Within r2SCAN, interstitial N (Nᵢ) diffusion in iridium dioxide (IrO₂) [No. 136] (N on the O site with that atom kicked out in the ground state, at the highest saddle point for 3D diffusion, where N has 2 O and 2 Ir neighbors) is found to have a vibrational energy ħω of N in the fixed host (lower of two modes across the path) of 63 meV and a vibrational energy ħω of N in the fixed host (higher of two modes across the path) of 78 meV.
Within r2SCAN, N in an interstitial position in molybdenum monophosphide (MoP) [No. 187] (nitrogen in its most stable position, adjacent to 1 P and 3 Mo, with off-site displacement of host P) is found to have a vibrational energy ħω of N in the fixed host (lowest of three modes) of 73 meV, a vibrational energy ħω of N in the fixed host (middle of three modes) of 73 meV and a vibrational energy ħω of N in the fixed host (highest of three modes) of 115 meV.
Within r2SCAN, N trapped at a vacancy of W in W2C [P-31m] (N next to 5 W and 2 C) is found to have a vibrational energy ħω of N in the fixed host (lowest of three modes) of 61 meV, a vibrational energy ħω of N in the fixed host (middle of three modes) of 70 meV and a vibrational energy ħω of N in the fixed host (highest of three modes) of 79 meV.
Interstitial N (Nᵢ) diffusion in nickel disilicide (NiSi₂) [No. 225] (rate-limiting transition state for 3D diffusion, N with 2 Si and 2 Ni neighbors) was studied in r2SCAN, where its vibrational energy ħω of N in the fixed host (lower of two modes across the path) equals 22 meV and its vibrational energy ħω of N in the fixed host (higher of two modes across the path) equals 131 meV.